Computed values

harmonic transition-state theory on r²SCAN+rVV10//rev-vdW-DF2 run on reaction Rh(cod)(Cp)* → Rh(cyclo[CH2CH2CHCHCH2CHCHCH])(Cp)* + H* on Rh(211) precovered with 11.2 H per nm², 1.78 nm² cell, cod: 1,5-cyclooctadiene (remark: the same calculation in rev-vdW-DF2 missed its lab check on clean surfaces' barriers; an adsorbate's ring lies on the surface, and has nearly left its metal; the barrier may be too high, as the path starts above the reactants' lowest state; the slab's lower magnetic state isn't used; may be too fast, as any rise to the separated fragments isn't counted) finished: log10 of the forward rate coefficient in s⁻¹ at 200 °C = 8.8, log10 of the forward rate coefficient in s⁻¹ at 300 °C = 9.4, log10 of the forward rate coefficient in s⁻¹ at 400 °C = 9.9
harmonic transition-state theory on RPBE//rev-vdW-DF2 run on the reaction HCOOH* → HCO* + OH* on Mo(321) precovered with 5.4 I per nm², 1.11 nm² cell (remark: the layer rearranges into a higher form than its reference, and a lower one may exist; the reactant is unbound in this method, so this means little) finished: log10 of the forward rate coefficient in s⁻¹ at 200 °C = 8.0, log10 of the forward rate coefficient in s⁻¹ at 300 °C = 8.9, log10 of the forward rate coefficient in s⁻¹ at 400 °C = 9.5
harmonic transition-state theory on optB88-vdW//rev-vdW-DF2 run on step ZrI* → Zr* + I* on ZrSi₂(021) (Si termination, axes c < a < b) (remark: the same calculation in rev-vdW-DF2 missed its lab check on barriers) finished: log10 of the forward rate coefficient in s⁻¹ at 200 °C = 0.2, log10 of the forward rate coefficient in s⁻¹ at 300 °C = 2.3, log10 of the forward rate coefficient in s⁻¹ at 400 °C = 3.8, log10 of the reverse rate constant in s⁻¹ at 300 °C, per site at unit coverages = 7.0
harmonic transition-state theory on optB88-vdW//rev-vdW-DF2 run on the reaction HI* → H* + I* on Ru(0001) precovered with 5.9 C2H5 per nm², 1.02 nm² cell (remark: the same calculation in rev-vdW-DF2 missed its lab check on clean surfaces' barriers; the barrier may be too low, as DFT didn't follow the whole path) finished: log10 of the forward rate coefficient in s⁻¹ at 200 °C = 11.4, log10 of the forward rate coefficient in s⁻¹ at 300 °C = 11.5, log10 of the forward rate coefficient in s⁻¹ at 400 °C = 11.5, log10 of the reverse rate constant in s⁻¹ at 300 °C, per site at unit coverages = -4.6, log10 of the reactive sticking coefficient at 300 °C, neglecting site blocking by the layer = -0.8
harmonic transition-state theory on optB88-vdW//rev-vdW-DF2 run on the reaction Al(EtCp)* → Al* + (EtCp)* on Al/Ru-terminated RuAl(110) (remark: the same calculation in rev-vdW-DF2 missed its lab check on barriers; the barrier may be too low, as DFT didn't follow the whole path; DFT didn't follow the whole path) finished: log10 of the forward rate coefficient in s⁻¹ at 200 °C = 7.1, log10 of the forward rate coefficient in s⁻¹ at 300 °C = 8.0, log10 of the forward rate coefficient in s⁻¹ at 400 °C = 8.7, log10 of the reverse rate constant in s⁻¹ at 300 °C, per site at unit coverages = 7.7, log10 of the reaction probability per incident gas molecule at 300 °C = 0.0
harmonic transition-state theory on optB88-vdW//rev-vdW-DF2 run on reaction IrCp(CO)2* → Ir(CO)2* + (Cp)* on Ir(111) precovered with 5.6 NH per nm², 1.61 nm² surface supercell (remark: the same calculation in rev-vdW-DF2 missed its lab check on clean surfaces' barriers; the layer rearranges into a lower form than its reference; the layer has a lower arrangement that the search missed; the barrier may be too high, as the path starts above the reactants' lowest state; counts from the reactant's rearranged layer; the top may be too high, as its layer is in a higher form than the reactant's; the search may have missed a lower arrangement of the layer; no saddle was found on the path; may be too fast, as any rise to the separated fragments isn't counted) finished: log10 of the forward rate coefficient in s⁻¹ at 200 °C = -11.7, log10 of the forward rate coefficient in s⁻¹ at 300 °C = -7.0, log10 of the forward rate coefficient in s⁻¹ at 400 °C = -3.6
harmonic transition-state theory on r²SCAN+rVV10//rev-vdW-DF2 run on reaction Co(tmeda)* → Co(CH3N(CH3)CH2CHN(CH3)CH3)* + H* on Co/Si-terminated CoSi2(110), tmeda: tetramethylethylenediamine (remark: the same calculation in rev-vdW-DF2 missed its lab check on barriers) finished: log10 of the forward rate coefficient in s⁻¹ at 200 °C = 7.2, log10 of the forward rate coefficient in s⁻¹ at 300 °C = 8.4, log10 of the forward rate coefficient in s⁻¹ at 400 °C = 9.3, log10 of the reverse rate constant in s⁻¹ at 300 °C, per site at unit coverages = 3.7
harmonic transition-state theory on RPBE//rev-vdW-DF2 run on reaction SiBr₂CH₃* → CH₃* + SiBr₂* on Mo/Si-terminated tetragonal MoSi₂(110) finished: log10 of the forward rate coefficient in s⁻¹ at 200 °C = -3.2, log10 of the forward rate coefficient in s⁻¹ at 300 °C = -0.5, log10 of the forward rate coefficient in s⁻¹ at 400 °C = 1.4, log10 of the reverse rate constant in s⁻¹ at 300 °C, per site at unit coverages = 5.7
harmonic transition-state theory on RPBE//rev-vdW-DF2 run on reaction Hf(cyclo[CCHCHCHCH])(NH)* → Hf(NH)* + cyclo[CCHCHCHCH]* on Hf/N-terminated HfN(100) (remark: a much lower path may exist; DFT didn't follow the whole path; the saddle is mainly another motion than the bond's breaking) finished: log10 of the forward rate coefficient in s⁻¹ at 200 °C = -14.7, log10 of the forward rate coefficient in s⁻¹ at 300 °C = -9.9, log10 of the forward rate coefficient in s⁻¹ at 400 °C = -6.6, log10 of the reverse rate constant in s⁻¹ at 300 °C, per site at unit coverages = 4.0
harmonic transition-state theory on rev-vdW-DF2 run on SiH₃SiH₂* → SiH₃* + SiH₂* on the Ni/Si-terminated NiSi(010) surface (b < a < c) (remark: this method missed its lab check on barriers; further bonds break past the saddle) finished: log10 of the forward rate coefficient in s⁻¹ at 200 °C = 9.7, log10 of the forward rate coefficient in s⁻¹ at 300 °C = 10.2, log10 of the forward rate coefficient in s⁻¹ at 400 °C = 10.6
harmonic transition-state theory on optB88-vdW//rev-vdW-DF2 run on decomposition of adsorbed SiHCl₃ to adsorbed SiHCl₂ and adsorbed Cl on silicon-terminated C54 TiSi₂(111) with 13.2 preadsorbed fluorine atoms per square nanometer, 1.36 nm² surface supercell (remark: the same calculation in rev-vdW-DF2 missed its lab check on clean surfaces' barriers; the surface itself rearranges; the layer rearranges into a lower form than its reference; counts from the reactant's rearranged layer; the search may have missed a lower arrangement of the layer; may include a further rebuilding of the surface; the layer is metastable; may be too fast, as any rise to the separated fragments isn't counted; further bonds break past the saddle) finished: log10 of the forward rate coefficient in s⁻¹ at 200 °C = -15.5, log10 of the forward rate coefficient in s⁻¹ at 300 °C = -10.7, log10 of the forward rate coefficient in s⁻¹ at 400 °C = -7.3
harmonic transition-state theory on rev-vdW-DF2 run on reaction TiO(CH3CH(CH3)O)3* → TiO(CH3CH(CH3)O)2* + CH3CH(CH3)O* on N/Ti-terminated TiN(100) (remark: this method missed its lab check on barriers) finished: log10 of the forward rate coefficient in s⁻¹ at 200 °C = -2.2, log10 of the forward rate coefficient in s⁻¹ at 300 °C = 0.4, log10 of the forward rate coefficient in s⁻¹ at 400 °C = 2.3, log10 of the reverse rate constant in s⁻¹ at 300 °C, per site at unit coverages = 7.1